First-principles data

Formula	Symmetry	Functional	ΔE_f [eV/atom]	observed
ordered Sn0.25Ge0.75Se0.75Te0.25	Pm, No. 6	LDA	-0.2	-
ZnBH5	C2/c, No. 15	GGA-PBEsol	0.0	-
ZnSc2Zr	P4/mmm, No. 123	GGA-PBEsol	-0.2	-
Cs3AsO4	Imm2, No. 44	r²SCAN	-1.9	Cs3AsO4 (phase not stated): formation enthalpy = -2.1616 eV/atom (298.15 K)